At the r2SCAN level, Ag [Fm-3m] (+3% biaxial strain in the (111) plane, other dimensions held) shows an avg. NN distance r$_{NN}$ of 2.932 angstrom, a min. Ag–1NN distance of 2.932 angstrom and a d$_{max}$ from Ag to its first coordination shell of 2.989 angstrom.
According to r2SCAN, AuNiTe2 [R-3m] (on the lattice of AgNiTe2) has an avg. NN distance r$_{NN}$ of 2.719 angstrom and an Au-site bond length averaged over the 6 nearest neighbours of 2.976 angstrom.
At the HSE06 level, monoclinic gold aluminum sulfide (AuAlS$_2$) [No. 13] ([001] axis strained by +2.25%, remaining dimensions unchanged) shows an avg. NN distance r$_{NN}$ of 2.349 angstrom, a min. S–1NN distance of 2.339 angstrom and a d$_{max}$ from S to its first coordination shell of 2.492 angstrom.
According to r2SCAN, orthorhombic In$_4$NAs$_3$ [No. 38] (in the unit cell of In$_4$NP$_3$) has an avg. NN distance r$_{NN}$ of 2.359 angstrom and an As-site bond length averaged over the 4 nearest neighbours of 2.553 angstrom.
According to r2SCAN, hexagonal lutetium copper oxide (LuCuO$_2$) [No. 194] (biaxially strained by -1.5% in the (10-10) plane, cell otherwise fixed) has an avg. NN distance r$_{NN}$ of 1.895 angstrom, a min. Lu–1NN distance of 2.205 angstrom and a d$_{max}$ from Lu to its first coordination shell of 2.215 angstrom.
At the r2SCAN level, rhombohedral silver calcium tin chloride (Ag$_2$CaSnCl$_6$) [No. 146] (in the unit cell of Ag$_2$PbSnCl$_6$) shows an avg. NN distance r$_{NN}$ of 2.718 angstrom and a Ca-site bond length averaged over the 6 nearest neighbours of 2.799 angstrom.
At the r2SCAN level, tetragonal cesium cobalt phosphide (CsCo$_2$P$_2$) [No. 139] ([001] axis strained by +1.6%, remaining dimensions unchanged) shows an avg. NN distance r$_{NN}$ of 2.472 angstrom, a min. P–1NN distance of 2.185 angstrom and a d$_{max}$ from P to its first coordination shell of 2.185 angstrom.
According to r2SCAN, trigonal rubidium sodium telluride (RbNa$_3$Te$_2$) [No. 164] (in the unit cell of RbAg$_3$Te$_2$) has an avg. NN distance r$_{NN}$ of 2.972 angstrom and a Na-site bond length averaged over the 6 nearest neighbours of 2.915 angstrom.